r²SCAN+rVV10 gives Ba₂FN [R-3m, rhombohedral] a density ρ of 5.67 g/cc, an energy relative to competing phases of -12 meV/atom and an E_coh per atom of 4.54 eV per atom.
r²SCAN gives Al [Fm-3m] a density ρ of 2.80 g/cc, an energy relative to competing phases of 0 meV/atom and a DOS(EF) of 0.37 per eV per atom. Experimentally, Al (Fm-3m) has a density of 2.7 g/cm³ (cubic, 293 K).
r²SCAN+rVV10 predicts that Al₂Cs₂O₅ [Cm, monoclinic] has a density ρ of 4.36 g/cc and an E_coh per atom of 5.04 eV per atom.
r²SCAN gives AlGe [Pnnm] a density ρ of 3.86 g/cc and an E_coh per atom of 3.69 eV per atom.